Q: What does HSE06 give for Mg4GeS6 in Cc, No. 9?
A: The theoretical least direct gap is 3.18 eV and the theoretical band gap with spin-orbit coupling is 3.18 eV.

Q: What does HSE06 give for UO5As in C2/c, No. 15?
A: The theoretical band gap is 3.75 eV.

Q: What does r²SCAN+rVV10 give for SnMg3Br8 in R-3m, No. 166?
A: The energy above hull is 41 meV/atom, the cohesive energy is 3.18 eV/atom, the density is 4.01 g/cm³ and the formation energy with spin-orbit coupling is -1.443 eV/atom.

Q: What does r²SCAN+U give for PtFeNa4O6 in C2, No. 5?
A: The sizes of spin moments (with spin-orbit coupling, Fe) is 3.94 μB, the sizes of spin moments (with spin-orbit coupling, Pt) is 0.22 μB and the net spin moment (with spin-orbit coupling) is 4.19 μB per formula unit.

Task: estimate the r²SCAN result for Ga12CoLa4 in Im-3m, No. 229.
Answer: field gradient Vzz (La) 5.56 ×10²¹ V/m², field gradient's asymmetry (La) 0.02, quadrupole coupling size (La) 27.7 MHz and highest NQR line (La) 5.93 MHz

Q: What does r²SCAN+rVV10 give for 237Np Mössbauer spectroscopy of NpLa2Rb3Se6 in C2/m, No. 12?
A: The isomer shift against NpAl2 (Np) is 24 mm/s.

Task: estimate the r²SCAN result for Bi2Pd5Sb2 in C2/m, No. 12.
Answer: states at the Fermi level per eV per atom of its element (Pd 4d) 0.25, states at the Fermi level per eV per atom of its element (Bi 6s) 0.039, states at the Fermi level per eV per atom of its element (Bi 6p) 0.51, states at the Fermi level per eV per atom of its element (Sb 5s) 0.10 and states at the Fermi level per eV per atom of its element (Sb 5p) 0.46

Task: estimate the r²SCAN result for PbAgHo in P6_3mc, No. 186.
Answer: volume 24.4 Å³ per atom